DFT results

With r2SCAN meta-GGA, we obtain for NiAs-type NiBi(10-10) (Bi-terminated, with 2 Ni beneath) a work function of 4.23 eV.

Calculations on tetragonal CaPdAgGe2(001) [I-4m2, No. 119] (Ca-terminated, with Ge beneath) with r2SCAN meta-GGA yield a work function of 2.64 eV.

Calculations on the (100) surface of ScPtGa [Pnma] (ending in Sc over Ga) with r2SCAN meta-GGA yield a work function of 2.92 eV.

With r2SCAN meta-GGA, we obtain for the (100) surface of YCo2AsN [Cmcm] (ending in YCo2AsN over YCo2AsN) a work function of 4.14 eV.

Calculations on the (110) surface of ZrTi2N [Cmmm] (ending in Zr over Ti) with r2SCAN meta-GGA yield a work function of 3.03 eV.

With r2SCAN meta-GGA, we obtain for orthorhombic Ag3SeF8(001) [C222, No. 21] (Ag-terminated, with 2 F beneath) a work function of 6.38 eV.

With r2SCAN meta-GGA, we obtain for the (100) surface of SmCoIn5 [P4/mmm] (ending in SmCoIn2 over 3 In) a work function of 3.97 eV.

Calculations on cubic NdNi4Cd(111) [F-43m, No. 216] (Cd-terminated, with 3 Ni beneath) with r2SCAN meta-GGA yield a work function of 3.81 eV.

Calculations on the (0001) surface of Ba6NiPd [P-31c] (ending in Ni over 3 Ba) with r2SCAN meta-GGA yield a work function of 2.87 eV.

Calculations on tetragonal Fe3S(100) [I-4, No. 82] (Fe-terminated, with S and Fe beneath) with r2SCAN meta-GGA yield a work function of 4.27 eV.

With r2SCAN+rVV10, we obtain for the (10-1) surface of Bi4Sb3Te [Pm] (ending in SbTe over 2 Bi) a work function of 4.26 eV.

With r2SCAN meta-GGA, we obtain for the (0001) surface of Y5Tl3 [P63/mcm] (ending in half a plane of Y over Y3Tl3) a work function of 3.02 eV.